Simulation summary

According to r2SCAN, the (11-20) surface of nickeline (NiAs) (P63/mmc) (3.6 Å film) has a surface energy per unit area of 0.65 J/m^2.
According to r2SCAN, Ta3TiGe2Si6 (C2, No. 5) (remark: doubtful: the average over energy may be far from the value at the Fermi level itself, and can even change the other way) has an average DOS within approximately ±0.4 eV of the Fermi level of 0.302 states/eV per atom.
According to PBEsol, a 2D form of Hf2ZrSnSe8 has a work function Φ of 5.66 eV.
At the r2SCAN+rVV10 level, substitutional Pb on the Ba site in BaCaTi2O6 (Amm2, No. 38) (1 of 4 replaced) shows an energy of substitution of 4.39 eV.